We ran PET-MAD-S 1.6 (machine-learned potential) on Ti3NbCN3 in R3m and found that its polycrystalline shear modulus in the Voigt-Reuss-Hill approximation is 151.8 GPa, its Young's modulus E in the Hill approximation is 380.0 GPa, its C11 is 442.4 GPa, its C12 is 144.4 GPa, its C13 is 173.5 GPa and its C33 is 426.0 GPa.
We ran MACE-MPA-0+D3(BJ) (machine-learned potential) on BaCdO2 in P3121 and found that its polycrystalline shear modulus in the Voigt-Reuss-Hill approximation is 11.31 GPa, its Young's modulus E in the Hill approximation is 32.24 GPa, its C11 is 94.62 GPa, its C12 is 81.05 GPa, its C13 is 52.07 GPa and its C33 is 92.09 GPa.
When cubic Sr2Pd in Fm-3m, no. 225 is calculated with rev-vdW-DF2, the polycrystalline shear modulus in the Voigt-Reuss-Hill approximation is 11.47 GPa, the Young's modulus E in the Hill approximation is 30.49 GPa, the C11 is 70.94 GPa, the C12 is 9.21 GPa, the C44 is 5.03 GPa and the ν (Hill average) is 0.329.
When FeB-type HfSi in Pnma is calculated with PET-OMAD-S (machine-learned potential), the polycrystalline shear modulus in the Voigt-Reuss-Hill approximation is 84.92 GPa, the Young's modulus E in the Hill approximation is 212.8 GPa, the ν (Hill average) is 0.253, the v_L (polycrystal) is 5.007 km s⁻¹, the transverse acoustic velocity v_T in polycrystalline form is 2.878 km s⁻¹ and the θ_D^el is 372.1 K.
We ran PBEsol on tetragonal ZrZnGe2 in P4/nmm, no. 129 and found that its polycrystalline shear modulus in the Voigt-Reuss-Hill approximation is 70.81 GPa, its Young's modulus E in the Hill approximation is 176.8 GPa, its C11 is 209.9 GPa, its C12 is 79.36 GPa, its C13 is 79.77 GPa and its C33 is 162.7 GPa.
When AlIn6GaN8 in P3m1 is calculated with PET-OMAD-S (machine-learned potential), the polycrystalline shear modulus in the Voigt-Reuss-Hill approximation is 55.22 GPa, the Young's modulus E in the Hill approximation is 146.5 GPa, the C11 is 213.6 GPa, the C12 is 104.8 GPa, the C13 is 92.46 GPa and the C33 is 259.4 GPa.
We ran PET-OMat-S (machine-learned potential) on trigonal NiPt3Cu8 in P-3m1, no. 164 and found that its polycrystalline shear modulus in the Voigt-Reuss-Hill approximation is 65.10 GPa, its Young's modulus E in the Hill approximation is 173.1 GPa, its C11 is 285.0 GPa, its C12 is 117.3 GPa, its C13 is 109.8 GPa and its C33 is 277.9 GPa.
We ran PET-OMat-S (machine-learned potential) on tetragonal ZrZn2Si in P4/mmm, no. 123 and found that its polycrystalline shear modulus in the Voigt-Reuss-Hill approximation is 56.07 GPa, its Young's modulus E in the Hill approximation is 141.3 GPa, its C11 is 178.8 GPa, its C12 is 80.24 GPa, its C13 is 62.55 GPa and its C33 is 130.4 GPa.
When monoclinic CdZn3Se2Te2 in Cm, no. 8 is calculated with PET-MAD-S 1.6+D3(BJ) (machine-learned potential), the polycrystalline shear modulus in the Voigt-Reuss-Hill approximation is 22.26 GPa, the Young's modulus E in the Hill approximation is 58.41 GPa, the ν (Hill average) is 0.312, the v_L (polycrystal) is 3.805 km s⁻¹, the transverse acoustic velocity v_T in polycrystalline form is 1.989 km s⁻¹ and the θ_D^el is 221.8 K.
When tetragonal BeCN2 in I-4m2, no. 119 is calculated with PET-OMat-S (machine-learned potential), the polycrystalline shear modulus in the Voigt-Reuss-Hill approximation is 36.90 GPa, the Young's modulus E in the Hill approximation is 100.3 GPa, the C11 is 203.9 GPa, the C12 is 6.45 GPa, the C13 is 81.60 GPa and the C33 is 445.6 GPa.
We ran MACE-MPA-0 (machine-learned potential) on tetragonal VMo2W3 in P4/mmm, no. 123 and found that its polycrystalline shear modulus in the Voigt-Reuss-Hill approximation is 120.7 GPa, its Young's modulus E in the Hill approximation is 323.0 GPa, its C11 is 542.8 GPa, its C12 is 222.3 GPa, its C13 is 227.5 GPa and its C33 is 547.2 GPa.
When CaPt2Zn3 in P6/mmm is calculated with PET-MAD-S 1.6 (machine-learned potential), the polycrystalline shear modulus in the Voigt-Reuss-Hill approximation is 48.89 GPa, the Young's modulus E in the Hill approximation is 127.2 GPa, the C11 is 136.9 GPa, the C12 is 63.16 GPa, the C13 is 92.83 GPa and the C33 is 244.7 GPa.
We ran MACE-MPA-0+D3(BJ) (machine-learned potential) on LiScNiSn in F-43m and found that its polycrystalline shear modulus in the Voigt-Reuss-Hill approximation is 76.65 GPa, its Young's modulus E in the Hill approximation is 186.3 GPa, its C11 is 179.8 GPa, its C12 is 73.89 GPa, its C44 is 98.25 GPa and its ν (Hill average) is 0.215.
We ran LDA on In2BiAs in I-42d and found that its polycrystalline shear modulus in the Voigt-Reuss-Hill approximation is 21.83 GPa, its Young's modulus E in the Hill approximation is 56.95 GPa, its C11 is 67.92 GPa, its C12 is 38.50 GPa, its C13 is 39.10 GPa and its C33 is 66.99 GPa.
When rhombohedral In7P5Sb2 in R3m, no. 160 is calculated with PET-OMat-S (machine-learned potential), the polycrystalline shear modulus in the Voigt-Reuss-Hill approximation is 23.52 GPa, the Young's modulus E in the Hill approximation is 60.76 GPa, the C11 is 83.83 GPa, the C12 is 31.08 GPa, the C13 is 27.93 GPa and the C33 is 96.36 GPa.
When cubic Ni2SnO4 in Fd-3m, no. 227 is calculated with PBEsol (remark: not the ground state), the polycrystalline shear modulus in the Voigt-Reuss-Hill approximation is 47.75 GPa, the Young's modulus E in the Hill approximation is 131.9 GPa, the C11 is 227.2 GPa, the C12 is 164.2 GPa, the C44 is 63.11 GPa and the highest spin magnetic moment among all atomic sites is 1.537 μB.
We ran PET-OMat-S (machine-learned potential) on rhombohedral Pb2CdSnSe4 in R-3m, no. 166 and found that its polycrystalline shear modulus in the Voigt-Reuss-Hill approximation is 18.49 GPa, its Young's modulus E in the Hill approximation is 49.23 GPa, its C11 is 68.55 GPa, its C12 is 36.98 GPa, its C13 is 39.18 GPa and its C33 is 71.28 GPa.
In the lab, BeO (P63mc) shows a shear modulus of 159 GPa (298 K, polycrystal average from single-crystal values) and a Young's modulus of 350 GPa (ceramic, 99.5% BeO). When beta-BeO is calculated with r2SCAN, the polycrystalline shear modulus in the Voigt-Reuss-Hill approximation is 138.2 GPa, the Young's modulus E in the Hill approximation is 339.6 GPa, the C11 is 345.3 GPa, the C12 is 135.5 GPa and the C13 is 111.6 GPa.
When tetragonal CuIn4AlSe8 in P-42m, no. 111 is calculated with PET-OMAD-S (machine-learned potential), the polycrystalline shear modulus in the Voigt-Reuss-Hill approximation is 17.61 GPa, the Young's modulus E in the Hill approximation is 44.72 GPa, the C11 is 46.32 GPa, the C12 is 23.64 GPa, the C13 is 26.36 GPa and the C33 is 45.78 GPa.
When orthorhombic Y4Te5Se3 in Fmm2, no. 42 is calculated with PET-MAD-S 1.6 (machine-learned potential), the polycrystalline shear modulus in the Voigt-Reuss-Hill approximation is 22.67 GPa, the Young's modulus E in the Hill approximation is 60.78 GPa, the highest Gamma-point phonon wavenumber of the calculated cell is 171.7 cm-1, the ν (Hill average) is 0.340, the v_L (polycrystal) is 3.837 km s⁻¹ and the transverse acoustic velocity v_T in polycrystalline form is 1.887 km s⁻¹.
When tetragonal LiCa2PSe in P4/mmm, no. 123 is calculated with PET-OMat-S (machine-learned potential), the polycrystalline shear modulus in the Voigt-Reuss-Hill approximation is 20.20 GPa, the Young's modulus E in the Hill approximation is 51.49 GPa, the C11 is 104.8 GPa, the C12 is 19.75 GPa, the C13 is 3.36 GPa and the C33 is 84.77 GPa.
When LiSrAs in P4/nmm is calculated with GAM, the polycrystalline shear modulus in the Voigt-Reuss-Hill approximation is 25.11 GPa, the Young's modulus E in the Hill approximation is 60.16 GPa, the C11 is 74.30 GPa, the C12 is 11.69 GPa and the C13 is 20.98 GPa.
When tetragonal Ir3In2Al in P4/mmm, no. 123 is calculated with PET-OMAD-S (machine-learned potential), the polycrystalline shear modulus in the Voigt-Reuss-Hill approximation is 77.94 GPa, the Young's modulus E in the Hill approximation is 206.7 GPa, the C11 is 327.4 GPa, the C12 is 107.1 GPa, the C13 is 164.0 GPa and the C33 is 254.7 GPa.
We ran MEAM (force field) on cubic MnFe7 in Fm-3m, no. 225 and found that its polycrystalline shear modulus in the Voigt-Reuss-Hill approximation is 45.57 GPa, its Young's modulus E in the Hill approximation is 125.4 GPa, its C11 is 194.6 GPa, its C12 is 154.9 GPa, its C44 is 78.70 GPa and its ν (Hill average) is 0.376.